Task: estimate the r2SCAN+rVV10 result for C18H34Ge4S2 (P-1).
Answer: energy above hull 136 meV/atom, cohesive energy 4.22 eV/atom and density 1.61 g/cm³

Q: What does r2SCAN meta-GGA give for FeCo2InC (P4/mmm, tetragonal)?
A: The site moments (Fe) is 2.16 μB, the site moments (Co) is 1.02 μB, the site moments (In) is -0.06 μB and the site moments (C) is -0.04 μB.

Task: estimate the r2SCAN meta-GGA result for the 119Sn Mössbauer spectrum of DyPtSn (P-62m, hexagonal).
Answer: isomer shift against CaSnO3 or SnO2 (Sn) 1.62 mm/s, quadrupole splitting (Sn) -0.65 mm/s, field gradient Vzz (Sn) 7.44 ×10²¹ V/m² and field gradient's asymmetry (Sn) 0.55

Task: estimate the r2SCAN meta-GGA result for Ca5ScAu6 (Cmmm, orthorhombic).
Answer: mean Bader charge (Ca) 1.38 e, mean Bader charge (Sc) 1.64 e and mean Bader charge (Au) -1.42 e

Q: What does HSE06 hybrid DFT give for Pb2CeCrO6 (P21/c)?
A: The sizes of the largest moments within atomic spheres (Cr) is 1.70 μB.

Task: estimate the r2SCAN meta-GGA result for La3RuSn (Pm, monoclinic).
Answer: states at the Fermi level 0.66 per eV per atom

Q: What does r2SCAN meta-GGA give for Rb2MnIr3O12 (R-3m, rhombohedral)?
A: The resistivity times mean free path along worst axis is 40.3 ×10⁻¹⁶ Ω m² and the spin polarisation of current is -10 %.

Q: What does r2SCAN+rVV10 give for SnBiP (C2/m, monoclinic) (remark: metallic, and in good metals electrons carry most of the heat)?
A: The bulk over shear modulus is 3.11, the longitudinal sound speed is 3.20 km/s, the transverse sound speed is 1.52 km/s, the mean sound speed is 1.71 km/s, the Debye temperature is 170 K and the minimum lattice thermal conductivity is 0.39 W/(m K).

Q: What does r2SCAN shifted to the HSE06 gap give for Ba(BrO3)2 (C2/c)?
A: The onset of direct absorption at 1 per μm is 6.02 eV, the calculated onset above band gap is 0.03 eV, the onset of direct absorption at 10 per μm is 6.09 eV, the direct absorption at 589 nm is 0.00 per μm and the efficiency of an ideal solar cell 0.5 μm thick by direct absorption is 0.0 %.

Q: What does r2SCAN meta-GGA give for Hf2RhGe2 (P4/mbm, tetragonal)?
A: The states at Fermi level with spin-orbit coupling is 0.41 per eV per atom.

Task: estimate the r2SCAN+rVV10 result for Ba4SnI4 (C2/m).
Answer: electrons per atom (filled shells, Ba 5p) 6.0, band centre from the valence band top (filled shells, Ba 5p) -14.43 eV, electrons per atom (filled shells, Sn 5s) 1.7, band centre from the valence band top (filled shells, Sn 5s) -5.99 eV, electrons per atom (filled shells, Sn 5p) 4.6 and band centre from the valence band top (filled shells, Sn 5p) -0.54 eV

Task: estimate the r2SCAN meta-GGA result for TiSn2O6 (P4_2/mnm, tetragonal).
Answer: shear modulus 104 GPa, Young's modulus 270 GPa, Poisson ratio 0.29, density 6.10 g/cm³, hydrostatic bulk modulus 213 GPa and universal anisotropy index 1.5

Q: What does r2SCAN+rVV10 give for C6H34B20N2O2 (P-1)?
A: The field gradient Vzz (O) is -16.4 ×10²¹ V/m², the field gradient's asymmetry (O) is 0.12, the quadrupole coupling size (O) is 10.1 MHz, the highest NQR line (O) is 3.03 MHz, the field gradient Vzz (N) is -1.36 ×10²¹ V/m² and the field gradient's asymmetry (N) is 0.80.

Q: What does r2SCAN meta-GGA give for Ba7TiN6 (Pbcn)?
A: The energy above hull is 35 meV/atom, the cohesive energy is 4.28 eV/atom and the density is 5.79 g/cm³.

Q: What does r2SCAN meta-GGA give for LaMnCo2 (R-3m)?
A: The net moment is 0.00 μB/atom.

Task: estimate the r2SCAN with spin–orbit coupling result for Cs2SiB4S9 (C2, monoclinic).
Answer: valence spin splitting 0.00 meV and conduction spin splitting 4 meV